monoclinic Ba3As14 in P21/c, #14, tin dopant on an arsenic site (Sn_As), 4e (0.34, 0.72, 0.72) / r2SCAN+rVV10 with HSE06 band edges (remark: further charges may be stable) / unpaired-electron count n_unp at a net charge of 0: 1 / unpaired-electron count n_unp at a net charge of -1: 0.00
CaH2P2O7 in C2/c, N on O's site, site 4e at 0 0.53 0.25, in the growth that favours it most / r2SCAN with HSE06 band edges / formation energy with the Fermi level at midgap: 2.35 eV
Ba2Rh2In3 in C2/m, (001) surface, ending in Rh over Ba / DFT-r2SCAN / vacuum work function: 2.37 eV
rhombohedral boron subphosphide (B6P) in R-3m, #166, self-trapped hole (STH) / DFT-r2SCAN (remark: no self-trapped carrier was found) / energy gain upon self-trapping: 0.00 eV
orthorhombic Ba3HfF10 in Cmcm, #63, oxygen dopant on a fluorine site (O_F), 8g site at (0.16, 0.6, 0.25) / r2SCAN with HSE06 band edges / free-to-bound emission linewidth at 300 K (electron capture in charge state 0): 0.85 eV
(011) triclinic BiHgN surface in P-1, #2, outermost layer Hg (out of BiHg), subsurface N and, on the other side, outermost layer Bi (out of BiHg), subsurface Hg / r2SCAN+rVV10 / surface energy averaged over both terminations: 0.21 J/m² / mean direction-averaged surface stress (tensile positive): 0.3 N/m
CaSn0.267Ge0.733 in Cmcm, #63, randomly mixed alloy / DFT-r2SCAN / ΔE_f: -0.74 eV atom⁻¹
luzonite Cu3AsS4, sulfur vacancy (V_S), defect formation energy minimized over growth conditions / r2SCAN with HSE06 band edges (remark: further charges may be stable) / E_f(q = 0, E_F = E_VBM): 0.92 eV
monoclinic bismuth titanate (Bi4Ti3O12) in Pc, #7, bismuth-on-titanium antisite (Bi_Ti), Wyckoff position 2a (0.83, 0.25, 0.49) / r2SCAN with HSE06 band edges / ε(−1/+1) − E_v: 1.76 eV / E_c − ε(−1/+1): 2.08 eV
Be2GeSiAs4 in I-4, (001) surface, ending in half a plane of As over BeGe, from the bulk band edges / DFT-HSE06 / ionization potential: 5.58 eV
(111) monoclinic PbGe(PO4)2 surface in C2/c, #15, outermost layer 2 O, subsurface Pb, from the bulk band edges / DFT-r2SCAN / ionization potential: 8.23 eV
Si(CN2)2 in Pn-3m, interstitial H / DFT-HSE06 (remark: further charges may be stable; The perfect crystal gains by a distortion that a defect or a carrier set off in another calculation, so it is probably unstable at 0 K, and these numbers are for the undistorted form) / ε(−1/+1) − E_v: 2.62 eV / E_c − ε(−1/+1): 2.96 eV